bulk α-PbO2-type (Pbcn) TiO2 by r²SCAN on r²SCAN+rVV10 geometries (remark: not checked against measurements; these methods wrongly put other TiO2 phases below rutile) -> total energy minus that of the bulk rutile (P42/mnm) phase -19.5 meV per cation